Calculated properties

At the r²SCAN level, CaEu2ReO6 (space group P21/c) shows a plasma frequency ω_p of 0.68 eV, a v_F,rms of 0.68 ×10⁵ m/s, a ρ·λ of 79.4 ×10⁻¹⁶ Ω m², an ω_p,min of 0.43 eV, a maximum plasma frequency of 0.88 eV and a resistivity scaling figure of merit ρλ for the best axis of 49.5 ×10⁻¹⁶ Ω m².

According to r²SCAN, YbRuIrGe2 (space group I-4m2) has a plasma frequency ω_p of 3.55 eV, a v_F,rms of 3.23 ×10⁵ m/s, a ρ·λ of 16.2 ×10⁻¹⁶ Ω m², an ω_p,min of 3.17 eV, a maximum plasma frequency of 4.21 eV and a resistivity scaling figure of merit ρλ for the best axis of 11.0 ×10⁻¹⁶ Ω m².

At the r²SCAN level, Pt5SnSi (space group P4/mmm) shows a plasma frequency ω_p of 2.81 eV, a v_F,rms of 6.01 ×10⁵ m/s, a ρ·λ of 40.5 ×10⁻¹⁶ Ω m², an ω_p,min of 2.62 eV, a maximum plasma frequency of 3.17 eV and a resistivity scaling figure of merit ρλ for the best axis of 33.1 ×10⁻¹⁶ Ω m².

According to r²SCAN, Sc3CoGa (space group Fmmm) has a plasma frequency ω_p of 2.10 eV, a v_F,rms of 2.07 ×10⁵ m/s, a ρ·λ of 26.2 ×10⁻¹⁶ Ω m², an ω_p,min of 1.75 eV, a maximum plasma frequency of 2.62 eV and a resistivity scaling figure of merit ρλ for the best axis of 18.7 ×10⁻¹⁶ Ω m².